{"compound": "Nb2Mn3Ir", "space_group": "C2", "method": "r2SCAN", "convex hull distance ΔE_hull [meV atom⁻¹]": 29, "cohesive energy per atom [eV atom⁻¹]": 5.21, "Fermi-level density of states [per eV per atom]": 0.91, "bare linear specific-heat coefficient γ_b [mJ/(mol K²)]": 12.84, "calculated density [g cm⁻³]": 10.01, "DFT+SOC formation energy [eV atom⁻¹]": -0.275}